Computed values

LiNbO3 (space group R3c, rhombohedral), cleavage along the (10-10) plane, LiNbO3-type structure, a corrugated cut whose sides interlock by 0.24 Å, with O outermost on one side and Li and O on the other | r2SCAN meta-GGA (remark: not checked against measurements; a lower magnetic state may have been missed; may depend on the slab's thickness) | sum of the unrelaxed surface energies of the two cleavage faces (γ1 + γ2): 5.55 J/m2 | unrelaxed work of separation per bond broken: 1.37 eV